The band of the O-H stretch of OH bonded to Hf (the highest in wavenumber of 3 such; one mode per cell) at the reacting site before the step Hf-O-H* + SiH(NMe2)3 → Hf-O-SiH(NMe2)2* + HNMe2 (earlier: HfCl4 binds at O-H and loses Cl as HCl, then H2O replaces the grafted group's Cl with OH, releasing HCl (three times)) on α-cristobalite SiO2(101) with a single-silanol density of 4.9 nm⁻² (simulation cell of 1.6 nm²) was studied in r2SCAN+rVV10 (remark: not checked against measurements), where its infrared intensity (per cell, field normal to the surface) equals 100 km/mol. Within r2SCAN+rVV10, the band of the N-N stretch of NH2 bonded to Mo and N (mixed with the skeletal bend at Mo bonded to 10 Mo and N; one mode per cell) at the reacting site after the step N2H4 → NHNH2* + H* (N2H4 dissociates at a bond to H) on Mo(110) with no preadsorbed species (simulation cell of 1.1 nm²) (remark: not checked against measurements; the product may have lower forms) is found to have an infrared intensity (per cell, field normal to the surface) of 3.0 km/mol. The band of the N-H stretch of weakly hydrogen-bonded NH bonded to two Si (2 modes per cell) at the reacting site after the step N-H* + N-Hf(NH2)3* → (N)2Hf(NH2)2* + NH3 (earlier: HfCl4 binds at N-H and loses Cl as HCl, then NH3 replaces the grafted group's Cl with NH2, releasing HCl (three times)) on β-Si3N4(0001) with 6.0 NH2 and 6.0 NH per nm² (1.5 nm² cell) was studied in rev-vdW-DF2 (remark: not checked against measurements; the product may have lower forms), where its infrared intensity (per cell, field normal to the surface) equals 28 km/mol. Within rev-vdW-DF2, the band of the skeletal bend at CH bonded to two C (the 2nd highest in wavenumber of 3 such; one mode per cell) at the reacting site after the step OH* + aniline → NHPh* + H2O on hydroxylated (-111) surface of monoclinic HfO2 with 2.3 terminal OH/nm² and 2.3 bridging OH/nm² (simulation cell of 1.3 nm²) (remark: not checked against measurements; the product may have lower forms) is found to have an infrared intensity (per cell, field normal to the surface) of 0.6 km/mol.